DFT results

Crystal, Theory, Remark, Real part of the refractive index at 1550 nm
a-S0.3Te0.26Ge0.23Ag0.21, r2SCAN with HSE06's shift, a learned potential made the glass, 3.594
a-S0.57Ag0.2Ge0.12Si0.11, r2SCAN with HSE06's shift, a learned potential made the glass, 2.411
amorphous As45Sb20Ge5Te30, r2SCAN with HSE06's shift, a learned potential made the glass, 4.718
amorphous Ge42S38Te20, r2SCAN with HSE06's shift, a learned potential made the glass, 3.099
a-Te0.49Se0.36Sb0.15, r2SCAN with HSE06's shift, a learned potential made the glass, 4.438
amorphous As7Te54S39, r2SCAN with HSE06's shift, a learned potential made the glass, 3.985
a-S0.48Sb0.4Te0.12, r2SCAN with HSE06's shift, a learned potential made the glass, 3.134
a-Te0.81Ga0.19, r2SCAN with HSE06's shift, a learned potential made the glass, 4.334
a-As0.41Ge0.27Te0.2S0.12, r2SCAN with HSE06's shift, a learned potential made the glass, 3.976
"a-Se-Ge (20 at.% Ge, balance Se)", r2SCAN with HSE06's shift, a learned potential made the glass, 2.452
a-Te0.49Se0.4Si0.06Ge0.05, r2SCAN with HSE06's shift, a learned potential made the glass, 3.842
"a-Ge-Se-Sb (30 at.% Se and 20 at.% Sb, balance Ge)", r2SCAN with HSE06's shift, a learned potential made the glass, 4.464
a-Se0.74Ge0.18Sb0.08, r2SCAN with HSE06's shift, a learned potential made the glass, 2.600
a-Ge0.35Te0.33Sb0.32, r2SCAN with HSE06's shift, a learned potential made the glass, 5.384
a-Sb0.35Se0.3As0.2Sn0.15, r2SCAN with HSE06's shift, a learned potential made the glass, 4.936
a-As0.5Te0.45Sb0.05, r2SCAN with HSE06's shift, a learned potential made the glass, 4.619